With DFT (PBEsol), we obtain for BaPb2Nb2O8 (R3m) (remark: doubtful: the cell and its end members may not have kept one structure) an E_mix (ref. Ba₃Nb₂O₈ and Pb₃Nb₂O₈, both R3̄m) of 2.537 meV atom⁻¹.